DFT results

[r²SCAN] trigonal V2In2C (space group P-3m1, No. 164): magnetic moment per atom = 0.00 μB/atom
[DD-RSH-CAM with spin-orbit coupling] monoclinic GeSiB5 (space group C2, No. 5): calculated Eg = 1.98 eV
[r²SCAN+rVV10] tetragonal Cs2YNi4Ge4 (space group I4/mmm, No. 139): atomic volume = 25.1 Å³ per atom
[r²SCAN] orthorhombic ScMo3B8 (space group Fmmm, No. 69), H_i: Eb of one added H atom = -1.97 eV, ΔV on adding one H atom = 4.4 Å³, change in total magnetic moment of the cell on adding one H atom = 0.43 Bohr magnetons
[the study of a defect (r²SCAN+rVV10, against HSE06's band edges, with one trapped carrier's self-interaction removed)] tetragonal In2TeS4 (space group I4/m, No. 87), Cd_In: ΔEf of the defect at midgap under optimal growth conditions for its formation = 0.29 eV
[r²SCAN+rVV10] monoclinic Ag2TiTe3 (space group C2/m, No. 12): magnetic moment per atom = 0.00 μB/atom
[r²SCAN] tetragonal Hf4TaN5(100) surface (space group I4/m, No. 87): work function Φ = 2.69 eV
[r²SCAN] cubic Zr6Nb2C7 (space group P4_332, No. 212): calculated Eg = 0.00 eV